Q: What does optB88-vdW//r2SCAN+rVV10 give for the reaction O-H* + HfCp2Cl2 → O-Hf(C5H5)2Cl* + HCl (HfCp2Cl2 = dichlorobis(cyclopentadienyl)hafnium) at a full inhibitor layer of acetic acid (bound by AcOH + OH* → C2H3O2* + H2O; 3.4 per nm²), less one molecule per cell, on a-SiO2 with an OH site density of 4.1 sites/nm² (1.45 nm² of surface per supercell) (remark: not checked against measurements; one patch of a glass that a learned potential made; the slab has a lower form)?
A: The reaction energy (from the separated reactants to the adsorbed products) is -0.20 eV.

Task: estimate the r2SCAN with semicore states result for an O atom (bonded to 1 In, 1 Ga and 2 Zn at 1.91 to 2.47 Å) in a-In–Ga–Zn–O with cation ratio In:Ga:Zn = 3:1:1 (no defects, quench #1) (remark: such values missed their lab check; a learned potential made the glass).
Answer: quadrupole coupling C_Q of ¹⁷O -3.46 MHz

Task: estimate the r2SCAN result for a defect pair of C at a substitutional site and Al at a substitutional site in c-Si (charge -1, C3v symmetry, atom: the defect's Al, with 1 C and 3 Si as neighbours).
Answer: single-atom (Einstein) wavenumber (stiffest axis, with all other atoms held) 342 cm-1, single-atom (Einstein) wavenumber (middle axis, with all other atoms held) 322 cm-1 and single-atom (Einstein) wavenumber (softest axis, with all other atoms held) 319 cm-1

Q: What does HSE06 give for wurtzite Al0.75Sc0.25N with 12.5% B on the cation sublattice (cell and ions relaxed to zero stress, single Al30Sc12B6N48 SQS cell) (remark: the same calculation in r2SCAN+rVV10 missed its lab check)?
A: The electromechanical coupling kt² is 22.0 %.

Task: estimate the BEEF-vdW on rev-vdW-DF2 geometries result for an ordered monolayer of the phosphonic acid C8H19O3P (R-PO(OH)2 → RPO3H* + ½ H2, R = octyl) on bare Cu(111) surface (remark: this kind of calculation missed its lab check).
Answer: packing density with the lowest energy per molecule (out of 3.64, 4.55 and 5.21) 4.55 molecules/nm²

Q: What does ωB97X-D3(BJ) give for gaseous 1-C6H12 (name: 1-hexene)?
A: The shortest C-H bond length is 1.094 Å, the longest C-H bond length is 1.106 Å, the shortest C-C bond length is 1.334 Å and the longest C-C bond length is 1.535 Å.

Q: What does r2SCAN give for Lu2Pt [Pnma] (relaxed using the r2SCAN functional, b the shortest axis and c the longest)?
A: The ballistic conductance per area (across the (111) plane) is 0.370 ×10¹⁵ S/m².

Q: What does HSE06 give for an O vacancy (charge +1; the missing O was bonded to 1 In, 2 Ga and 1 Zn; nearest metals Ga at 1.7 Å, Zn at 2.2 Å, In at 2.6 Å, Ga at 2.8 Å and Ga at 3.1 Å) in a-In–Ga–Zn–O with cation ratio In:Ga:Zn = 1:3:6 (remark: not checked against measurements; a learned potential made the glass)?
A: The energy relative to the mean of the two neighbouring charge states (positive if this form is never stable) is 0.67 eV.

Q: What does optB88-vdW//rev-vdW-DF2 give for SiF2CH3(ads) → SiFCH3(ads) + F(ads) on Si-terminated PtSi(011) (axes b < a < c) (remark: not checked against measurements)?
A: The reaction energy (each species adsorbed separately) is 0.04 eV.

Q: What does r2SCAN+rVV10 give for a free-standing (001) film of 5 cation layers cut from β (C2/m) Ga2O3 (indexed on a 12.2 × 3.0 × 5.8 Å cell, bare) (remark: not checked against measurements)?
A: The polar displacement of the cations relative to the anions in the film's middle (in-plane magnitude) is 0.021 Å and the polar displacement of the cations relative to the anions in the film's middle (out-of-plane magnitude) is 0.010 Å.

Task: estimate the transition-state theory on rev-vdW-DF2//r2SCAN+rVV10 result for MoO2Cl2 adsorbed on a full inhibitor layer of 1,2,4-triazole (bound by triazole → C2H2N3* + ½ H2; 5.6 per nm²) on bare TiN(100) (1.78 nm² cell, gas at 10 Pa) (remark: not checked against measurements; its electronic state is in doubt; with estimated vibrations).
Answer: log10 of the equilibrium fractional coverage by the intact molecule, ignoring reactions (400 °C) -9.2

Task: estimate the RPBE result for an N dangling bond (backed by two Si) near the interface of Si3N4 on the polar faces of Al0.25Ga0.75N (3.3 Å into the amorphous Si3N4 from interface 1, the metal face, (0001), of Al0.25Ga0.75N against Si3N4, total charge 0, reaction: N• + H2 → N-H + H) (remark: one path at one site in one model; not checked against measurements).
Answer: forward barrier 0.14 eV, reverse barrier 0.49 eV and reaction energy (final less initial state) -0.34 eV

Q: What does RPBE//r2SCAN+rVV10 give for the etch step CHF3(g) → CHF2 (on 1 Pt) + F (on 1 Pt) (CHF3 breaking its C-F bond) on bare Pt(111) (1.07 nm² cell) (remark: not checked against measurements; its electronic state is in doubt)?
A: The adsorption energy before reaction (negative if bound) is 0.19 eV and the reaction energy (from the separated reactants to the product) is 1.07 eV.

Task: estimate the r2SCAN-D4//ωB97X-D3(BJ) result for the gas-phase electron-impact dissociative ionization e + Mn(OH)(CO)3 → Mn(OH)(CO)2⁺ + CO + 2e (remark: not checked against measurements).
Answer: thermochemical threshold energy at 0 K 9.16 eV

Task: estimate the ωB97M-V/SMD//B3LYP-D4 with 12 explicit outer waters result for the aqueous equilibrium [In(H2O)6]³⁺ + C4H4O4²⁻ ⇌ [In(C4H4O4)(H2O)5]⁺ + H2O (ligand, in any protonation state: succinate) (remark: this method missed its lab check; the method's mean absolute error on like measurements is 1.8 log units).
Answer: log10 of the binding constant at 25 °C 8.3 and standard Gibbs energy of reaction at 25 °C -47.4 kJ/mol

Q: What does LAK with a full core hole on r2SCAN geometries give for an O atom (neighbours Ga at 1.81 Å (which has 5 O), Zn at 2.01 Å (4 O), In at 2.09 Å (6 O), In at 2.48 Å (6 O)) in amorphous In-Ga-Zn oxide (In:Ga:Zn = 3:1:2) (defect-free, quenched sample 2, 1 eV broadening, energy scale calibrated to ZnO's measured peak) (remark: not checked against measurements; a learned potential made the glass)?
A: The peak cross-section of the O K-edge absorption (1st of 4 peaks) is 0.91 Mb, the peak cross-section of the O K-edge absorption (2nd of 4 peaks) is 0.82 Mb, the peak cross-section of the O K-edge absorption (3rd of 4 peaks) is 0.56 Mb and the peak cross-section of the O K-edge absorption (4th of 4 peaks) is 0.41 Mb.